Calculated properties

r2SCAN gives AgNi3SbSn2 [Cm, no. 8] (pressure: 16 GPa) a longest distance from Ni to its first shell of neighbours of 2.719 Å and a change in volume of -10.51 %.
r2SCAN gives Ag5In4Ni [C2/m, no. 12] ((001) biaxial strain, ε = +2.4%) a longest distance from Ni to its first shell of neighbours of 2.731 Å and a strain normal to the (001) plane of -2.304 %.
r2SCAN predicts that Ti4CoNiAl5 [Pm] (-1% biaxial strain in the (010) plane) has a longest distance from Ni to its first shell of neighbours of 2.554 Å and a strain normal to the (010) plane of 0.787 %.
PBEsol gives Fe7Ni [Pmmm, no. 47] ((100) biaxial strain, ε = -2%) a longest distance from Ni to its first shell of neighbours of 2.427 Å and a strain normal to the (100) plane of 2.841 %.
PBEsol gives FeNiPdPt [Pmm2, no. 25] ((100) biaxial strain, ε = -1.2%) a longest distance from Ni to its first shell of neighbours of 2.669 Å and a strain normal to the (100) plane of 1.425 %.
r2SCAN gives NiPtSi2 [Pm, no. 6] ((001) biaxial strain, ε = +1.6%) a longest distance from Ni to its first shell of neighbours of 2.825 Å and a strain normal to the (001) plane of -1.511 %.
PBEsol predicts that Ni3Rh2 [Immm, no. 71] ((001) biaxial strain, ε = +1.5%) has a longest distance from Ni to its first shell of neighbours of 2.640 Å and a strain normal to the (001) plane of -1.173 %.
PBEsol predicts that NiPd2Rh7 [C2, no. 5] ((001) biaxial strain, ε = -0.8%) has a longest distance from Ni to its first shell of neighbours of 2.674 Å and a strain normal to the (001) plane of 0.513 %.
r2SCAN+D3(BJ) gives C8H5NiS5 [P21, no. 4] (pressure: 3 GPa) a longest distance from Ni to its first shell of neighbours of 2.120 Å and a change in volume of -13.47 %.
PBEsol predicts that Cr5NiTe8 [P2/m, no. 10] ((001) biaxial strain, ε = -1%) has a longest distance from Ni to its first shell of neighbours of 2.963 Å and a strain normal to the (001) plane of 1.012 %.
r2SCAN predicts that LaNiO3 [Imma, no. 74] has a longest distance from Ni to its first shell of neighbours of 1.927 Å.
PBEsol gives CrNi3 [Pmmm, no. 47] ((001) biaxial strain, ε = +0.5%) a longest distance from Ni to its first shell of neighbours of 2.475 Å and a strain normal to the (001) plane of -0.400 %.
r2SCAN predicts that NbNi3 [Pmmn, no. 59] (-1% uniaxial strain parallel to [100]) has a longest distance from Ni to its first shell of neighbours of 2.703 Å and a mean transverse strain of 0.290 %.
r2SCAN predicts that AgCu2Ni [P2/m, no. 10] ((100) biaxial strain, ε = +2%) has a longest distance from Ni to its first shell of neighbours of 2.721 Å and a strain normal to the (100) plane of -1.573 %.
PBEsol predicts that Co6PtNi [C2/m] (-2.4% uniaxial strain along [100]) has a longest distance from Ni to its first shell of neighbours of 2.482 Å and a mean transverse strain of 0.808 %.
r2SCAN gives MnP-type GeNi a longest distance from Ni to its first shell of neighbours of 2.831 Å.